PBEsol gives Ca₃AsPO₈ (space group R3m) (remark: doubtful: the cell and its end members may not have kept one structure) a ΔH_mix relative to Ca₃P₂O₈ (R-3m) and Ca₃As₂O₈ (R-3m) of 12.06 meV atom⁻¹.